{"formula": "CNH2* on the Ni-terminated δ-Ni2Si(100) surface (axes b < a < c)", "xc": "r2SCAN+rVV10//rev-vdW-DF2", "remark": "the same calculation in rev-vdW-DF2 missed its lab check", "formation energy (against CH4(g), NH3(g) and H2(g)) [eV]": 1.75}
{"formula": "adsorbed cyclo-CCH(O)CH2CH2CCHCH2CH on the (0001) surface of ruthenium", "xc": "r2SCAN+rVV10//rev-vdW-DF2", "remark": "the same calculation in rev-vdW-DF2 missed its lab check", "formation energy (against H2O(g), CH4(g) and H2(g)) [eV]": 8.00}
{"formula": "SiHF2 adsorbed on the W(110) surface", "xc": "optB88-vdW//rev-vdW-DF2", "remark": "the same calculation in rev-vdW-DF2 missed its lab check", "formation energy (against HF(g), SiH4(g) and H2(g)) [eV]": -4.17}
{"formula": "Ga substituting for Al near the a-Al2O3/a-InGaZnO4 interface", "case": "5.1 Å into the amorphous Al2O3 from interface 1, at a site bonded to 5 O, Fermi level at the VBM of amorphous InGaZnO4, against α-Ga and fcc Al", "xc": "HISS", "remark": "one site in one model; a hybrid's energy for a metal is a doubtful reference; not checked against measurements", "formation energy (charge 0) [eV]": 3.35}
{"formula": "interstitial H near the interface of SiO2 on Si0.75Ge0.25(110) strained to Si", "case": "5.2 Å into the amorphous SiO2 from interface 2, bonded to 1 O at charge +1, bonded to 1 Si at charge -1, Fermi level at the VBM of Si0.75Ge0.25, against H2 molecules", "xc": "HSE06", "remark": "one site in one model; its depth differs with its charge; not checked against measurements", "formation energy (charge +1) [eV]": 0.69, "formation energy (charge -1) [eV]": 2.73}
{"formula": "Rh(cyclo[CCHCHCHCH]) adsorbed on Si-terminated MnP-type RhSi(011) (axes b < a < c)", "xc": "RPBE//rev-vdW-DF2", "remark": "the same calculation in rev-vdW-DF2 missed its lab check", "formation energy (against Rh(s), CH4(g) and H2(g)) [eV]": 6.43}
{"formula": "Pt(CH3)(CO)(ads) on PtSi(011) (b < a < c setting) with outermost Si layer", "xc": "optB88-vdW//rev-vdW-DF2", "remark": "the same calculation in rev-vdW-DF2 missed its lab check; a pose with a barely broken bond is lower; some starts fell apart, so it may be short-lived", "formation energy (against Pt(s), CH4(g), H2O(g) and H2(g)) [eV]": 1.76}
{"formula": "Al[CH3CH(CH2)CH3]2 adsorbate on RhAl(110) with mixed Al/Rh termination", "xc": "rev-vdW-DF2", "remark": "this method missed its lab check", "formation energy (against Al(s), CH4(g) and H2(g)) [eV]": 3.13}
{"formula": "Ti(HCl)(NH)Cl3* on N/Ti-terminated TiN(100)", "xc": "RPBE//rev-vdW-DF2", "remark": "the same calculation in rev-vdW-DF2 missed its lab check", "formation energy (against Ti(s), HCl(g), NH3(g) and H2(g)) [eV]": -5.55}
{"formula": "N on O's site in amorphous In-Ga-Zn oxide (In:Ga:Zn = 3:1:2)", "case": "mean over sites, Fermi level at the conduction band minimum, against ½N2 and ½O2", "xc": "HISS", "remark": "a learned potential made the glass; not checked against measurements, and a related check on crystals missed; a single hole may be bound too weakly", "formation energy (charge 0) [eV]": 4.78}
{"formula": "O vacancy close to the o-Hf0.5Zr0.5O2(100)/a-SiO2 heterointerface", "case": "3.0 Å into the orthorhombic Hf0.5Zr0.5O2 from interface 1, at a site bonded to 2 Hf + 2 Zr, Fermi level at the VBM of orthorhombic Hf0.5Zr0.5O2, against O2 molecules", "xc": "r²SCAN", "remark": "one site in one model; not checked against measurements", "formation energy (charge +1) [eV]": 3.13, "formation energy (charge 0) [eV]": 6.54, "formation energy (charge -1) [eV]": 10.77, "formation energy (charge -2) [eV]": 15.09}
{"formula": "one added water molecule (whole or as two hydroxyls) in amorphous In-Ga oxide (In:Ga = 1:2)", "case": "at a site beside a void where it rests at charge 0 as two hydroxyls, with O bonded to In at 2.12 Å, In at 2.17 Å, and O bonded to Ga at 1.93 Å, In at 2.19 Å, Fermi level at the conduction band minimum, against water vapour", "xc": "HSE06", "remark": "a learned potential made the glass; not checked against measurements, and a related check on crystals missed; without dispersion; one site in one model", "formation energy (charge 0) [eV]": -0.68}